Computed values

We ran r2SCAN on Ti3Fe2Rh3Sn3 (space group Imm2, no. 44) and found that its atomic volume is 16.2 A^3/atom. We ran r2SCAN on CrGe2 (space group P6222) (no spin) and found that its atomic volume is 13.6 A^3/atom.